Simulation summary

DFT-PBEsol run on LaAuAl₃ (I4mm, #107) finished: resistivity of a square wire of width 8 nm at 300 K = 37.9 micro-ohm cm
DFT-PBEsol run on BaAg2Ge2 (I4/mmm) finished: resistivity of a square wire of width 8 nm at 300 K = 20.6 micro-ohm cm
DFT-PBEsol run on LuRu (Pm3̄m, #221) finished: resistivity of a square wire of width 8 nm at 300 K = 15.2 micro-ohm cm
DFT-PBEsol run on Ti₂SnC MAX phase (P6₃/mmc, #194) finished: resistivity of a square wire of width 8 nm at 300 K = 20.7 micro-ohm cm
DFT-PBEsol run on RhCuGaAl (Cmme, #67) finished: resistivity of a square wire of width 8 nm at 300 K = 52.6 micro-ohm cm
DFT-PBEsol run on CaPtGe (I4₁md, #109) finished: resistivity of a square wire of width 8 nm at 300 K = 102.1 micro-ohm cm
DFT-PBEsol run on Li7B2 (P-6m2) finished: resistivity of a square wire of width 8 nm at 300 K = 18.3 micro-ohm cm
DFT-PBEsol run on Sr3Rh4Sn4 (I-43m) finished: resistivity of a square wire of width 8 nm at 300 K = 107.0 micro-ohm cm
DFT-PBEsol run on Pt₂CuIn (I4/mmm, #139) finished: resistivity of a square wire of width 8 nm at 300 K = 12.2 micro-ohm cm
DFT-PBEsol run on Zr₄C₃Se (R3̄m, #166) finished: resistivity of a square wire of width 8 nm at 300 K = 38.3 micro-ohm cm
DFT-PBEsol run on WC-type MoN (P-6m2) finished: resistivity of a square wire of width 8 nm at 300 K = 19.8 micro-ohm cm
DFT-PBEsol run on Ba₂AcN₂ (P3̄m1, #164) finished: resistivity of a square wire of width 8 nm at 300 K = 98.6 micro-ohm cm